First-principles data

compound & system & theory & remark & result \\
\hline
clean 2×1-reconstructed Si(001) surface & band of the Ge-P stretch of PH2 bonded to Ge (one mode per cell) at the reacting site after the step PH3(g) → PH2* + H* (at the two atoms of one dimer (bare Ge and bare Ge)), 2.4 nm² supercell & r2SCAN+rVV10 & the product may have lower forms & mean length of the stretching bonds 2.335 Å; Cartesian force constant between the bond's two atoms (along the bond) 8.5 eV/Å² \\
amorphous SiO$_2$ with 4.1 OH/nm² & band of the O-H stretch of hydrogen-bonded OH bonded to Si (one mode per cell) at the reacting site after the step O-H* + SiPh(OMe)3 → O-SiPh(OMe)2* + MeOH, 1.5 nm² supercell & rev-vdW-DF2 & one small patch, and a learned potential made the glass; the product may have lower forms & mean length of the stretching bonds 0.990 Å \\
bare cobalt (0001) substrate & band of the S-C stretch of CH2 bonded to C and S (mixed with the skeletal bend at CH2 bonded to C and S; one mode per cell) at the reacting site after the step EtSH → SEt* + H* (EtSH dissociates at a bond to H), 0.8 nm² supercell & GGA-PBEsol & the product may have lower forms & mean length of the stretching bonds 1.836 Å \\
bare ruthenium (0001) substrate & band of the antisymmetric Ru-O stretch of O bonded to three Ru (2 modes per cell) at the reacting site after the step MoO2Cl2 → MoOCl2* + O*, 1.0 nm² supercell & GGA-PBEsol & the product may have lower forms & mean length of the stretching bonds 1.979 Å \\